Formula  Space group  System  Theory  Remark  Result
a-In-Zn-O (cation ratio In:Zn = 1:3)  -  Zn atom (bonded to 4 O at 1.96 to 2.15 Å), quenched structure 6, no defects  r²SCAN  such values missed their lab check; a learned potential made the glass  quadrupole coupling C_Q of ⁶⁷Zn 37.8 MHz; field-gradient asymmetry η 0.55
niobium (Nb)  Im-3m  scandium replacing niobium at the 71-degree mixed (1/2)⟨111⟩ dislocation, b = 1/2⟨111⟩, line direction ⟨111⟩, slip plane (110), defect spacing of 8.5 Å along the line  PBEsol  -  distance from Sc to its nearest atom (in the bulk) 2.89 Å; Löwdin charge of Sc (in the bulk) 0.32 e